{"compound": "amorphous InGaZnO4", "system": "O atom (bonded to 2 In, 1 Ga and 1 Zn; 3.38 Å from the defect) at interstitial H (charge -1; as a hydroxyl; nearest metals Zn at 2.2 Å, Zn at 2.4 Å, In at 2.8 Å, Ga at 2.9 Å and Zn at 3.1 Å)", "method": "HSE06 on r2SCAN geometries", "remark": "such values missed their lab check; a learned potential made the glass; metals trap two of the electrons, and in HSE06 such forms are almost never as stable as charge +1; includes a lasting rearrangement of the glass", "¹⁷O C_Q [MHz]": 3.79}